Computed values

At the PBEsol level, the (010) surface of ScCu3In2O6 (space group C2/m) (4.9 Å film) shows a surface energy of 1.02 J/m2.